binary-encounter-Bethe (BEB) theory on Hartree-Fock orbitals with an ωB97M-V threshold run on gaseous Ti(NEtMe)3, name: tris(ethylmethylamido)titanium (remark: not checked against measurements) finished: Maxwellian electron-impact ionization rate coefficient at T_e = 2 eV = 1.3e-15 m³/s
binary-encounter-Bethe (BEB) theory on Hartree-Fock orbitals with an ωB97M-V threshold run on gaseous PtF(acac), name: (acetylacetonato)fluoroplatinum (remark: not checked against measurements) finished: Maxwellian electron-impact ionization rate coefficient at T_e = 2 eV = 3.8e-16 m³/s, Maxwellian electron-impact ionization rate coefficient at T_e = 3 eV = 3e-15 m³/s, Maxwellian electron-impact ionization rate coefficient at T_e = 5 eV = 2e-14 m³/s, Maxwellian electron-impact ionization rate coefficient at T_e = 10 eV = 1.1e-13 m³/s
binary-encounter-Bethe (BEB) theory on G0W0 levels//ωB97X-D3(BJ) run on gaseous In(OiPr)2, name: diisopropoxoindium (remark: not checked against measurements) finished: Maxwellian electron-impact ionization rate coefficient at T_e = 2 eV = 6.9e-16 m³/s, Maxwellian electron-impact ionization rate coefficient at T_e = 3 eV = 5.2e-15 m³/s, Maxwellian electron-impact ionization rate coefficient at T_e = 5 eV = 3.3e-14 m³/s, Maxwellian electron-impact ionization rate coefficient at T_e = 10 eV = 1.7e-13 m³/s
binary-encounter-Bethe (BEB) theory on G0W0 levels//ωB97X-D3(BJ) run on gaseous SnCl2(SMe2), name: dichloro(dimethyl sulfide)tin (remark: not checked against measurements) finished: Maxwellian electron-impact ionization rate coefficient at T_e = 2 eV = 7.8e-16 m³/s, Maxwellian electron-impact ionization rate coefficient at T_e = 3 eV = 5.9e-15 m³/s, Maxwellian electron-impact ionization rate coefficient at T_e = 5 eV = 3.6e-14 m³/s, Maxwellian electron-impact ionization rate coefficient at T_e = 10 eV = 1.7e-13 m³/s
binary-encounter-Bethe (BEB) theory on G0W0 levels//ωB97X-D3(BJ) run on gaseous RhO, name: rhodium monoxide (remark: not checked against measurements) finished: Maxwellian electron-impact ionization rate coefficient at T_e = 2 eV = 4.7e-16 m³/s, Maxwellian electron-impact ionization rate coefficient at T_e = 3 eV = 3.1e-15 m³/s, Maxwellian electron-impact ionization rate coefficient at T_e = 5 eV = 1.6e-14 m³/s, Maxwellian electron-impact ionization rate coefficient at T_e = 10 eV = 6.9e-14 m³/s
binary-encounter-Bethe (BEB) theory on G0W0 levels//ωB97X-D3(BJ) run on gaseous BH2(SMe), name: (methanethiolato)borane (remark: not checked against measurements) finished: Maxwellian electron-impact ionization rate coefficient at T_e = 2 eV = 2.3e-16 m³/s, Maxwellian electron-impact ionization rate coefficient at T_e = 3 eV = 2e-15 m³/s, Maxwellian electron-impact ionization rate coefficient at T_e = 5 eV = 1.4e-14 m³/s, Maxwellian electron-impact ionization rate coefficient at T_e = 10 eV = 7e-14 m³/s
binary-encounter-Bethe (BEB) theory on Hartree-Fock orbitals with an ωB97M-V threshold run on gaseous V(NHMe)4, name: tetrakis(methylamido)vanadium (remark: not checked against measurements) finished: Maxwellian electron-impact ionization rate coefficient at T_e = 2 eV = 7.3e-16 m³/s, Maxwellian electron-impact ionization rate coefficient at T_e = 3 eV = 5.2e-15 m³/s, Maxwellian electron-impact ionization rate coefficient at T_e = 5 eV = 3.2e-14 m³/s, Maxwellian electron-impact ionization rate coefficient at T_e = 10 eV = 1.6e-13 m³/s
binary-encounter-Bethe (BEB) theory on Hartree-Fock orbitals with an ωB97M-V threshold run on gaseous Ni(dmae)2, name: bis(2-dimethylaminoethoxo)nickel (remark: not checked against measurements) finished: Maxwellian electron-impact ionization rate coefficient at T_e = 2 eV = 9.2e-16 m³/s, Maxwellian electron-impact ionization rate coefficient at T_e = 3 eV = 5.6e-15 m³/s, Maxwellian electron-impact ionization rate coefficient at T_e = 5 eV = 3.3e-14 m³/s, Maxwellian electron-impact ionization rate coefficient at T_e = 10 eV = 1.8e-13 m³/s
binary-encounter-Bethe (BEB) theory on Hartree-Fock orbitals with an ωB97M-V threshold run on gaseous PMe2(NEtMe), name: (ethylmethylamino)dimethylphosphine (remark: not checked against measurements) finished: Maxwellian electron-impact ionization rate coefficient at T_e = 2 eV = 7.2e-16 m³/s, Maxwellian electron-impact ionization rate coefficient at T_e = 3 eV = 4.8e-15 m³/s, Maxwellian electron-impact ionization rate coefficient at T_e = 5 eV = 2.8e-14 m³/s, Maxwellian electron-impact ionization rate coefficient at T_e = 10 eV = 1.4e-13 m³/s